Calculated properties

crystal  symmetry  case  functional  remark  result
HfZr2TiS8  Cm  neutral sulfur vacancy (VS) (site 6 of 8), simulation box of 24 atoms  HSE06+D3(BJ)  doubtful: the moment doesn't fit the electron count, so bands are partly filled on this k-mesh  theoretical largest eigenvalue gap in the neighborhood of the Fermi level 0.235 eV; theoretical energy gap between occupied and unoccupied states 0.000 eV; cell spin magnetic moment 1.5 Bohr magnetons; largest local magnetic moment (spin contribution) 0.296 Bohr magnetons
In5Ga3P6As2  Pm  neutral gallium antisite on the indium site (GaIn) (site 2 of 5), 32-atom simulation cell, with respect to the elemental phases  HSE06  doubtful: it includes the strain energy of another functional's geometry  E_form -0.21 eV
14H-PbI2  P3m1  sheet, 3 layers  HSE06  -  electron affinity 3.65 eV
RhNiCuZn  F-43m  (110) surface, 8.2 Å film  vdW-DF-cx  -  density of states within about 0.2 eV of the Fermi energy 1.431 states/eV per atom
Ru6Al5P  C2/m  zinc incorporated on the aluminum sublattice (ZnAl) (site 2 of 3), 1 of 10 replaced  r2SCAN  -  density of states within about 0.4 eV of the Fermi energy 0.608 states/eV per atom
CsK2ScP2O8  P-3m1  -  B3PW91  -  theoretical largest eigenvalue gap in the neighborhood of the Fermi level 6.372 eV; theoretical energy gap between occupied and unoccupied states 6.372 eV
AgZnInTe3  Cm  (010) surface, film 6.7 angstroms in thickness  r2SCAN  -  ionization potential (IP) 5.30 eV
NiAg7  Fmmm  -  HSE12s  -  density of states within about 0.4 eV of the Fermi energy 0.265 states/eV per atom
HfPdCuIn  F-43m  gold incorporated on the palladium sublattice (AuPd), 1 of 8 replaced  MACE-MPA-0 (machine-learned potential)  -  ΔE_sub 0.67 eV
TlMnVCl6  P312  neutral interstitial copper atom (Cu_i), 27-atom simulation cell, with respect to the elemental phases  PBEsol  -  E_form 0.75 eV
Zr10Ga3Bi3  P-62m  neutral bismuth antisite on the zirconium site (BiZr) (next to 3 Bi, 2 Ga and 10 Zr), 32-atom simulation cell, with respect to the elemental phases  r²SCAN+D3(BJ)-ATM+SOC  doubtful: it includes the strain energy of another functional's geometry  E_form 2.20 eV
Ca3Mg2Al7  C2/m  (100) surface, film 9.2 angstroms in thickness  r2SCAN  doubtful  density of states within about 0.2 eV of the Fermi energy 0.420 states/eV per atom
Cs2Rb2OBr2  I4/mmm  -  r2SCAN  -  enthalpy of formation -1.71 eV/atom
Ca2VO3  Immm  neutral O vacancy (site 1 of 2), 36-atom cell, from the pure elements  HSE06  doubtful: it includes the strain energy of another functional's geometry  E_form 6.25 eV
Hf4CrN3  P6_3/mmc  titanium incorporated on the hafnium sublattice (TiHf) (3-fold site), doped with 12.5% titanium  PBEsol+DMFT  -  largest long-lived d-shell local moment in the paramagnetic state 3.543 Bohr magnetons; maximum instantaneous local moment of a d shell 3.820 Bohr magnetons
MgSbAs  Cmc21  -  PBEsol  -  enthalpy of formation -0.19 eV/atom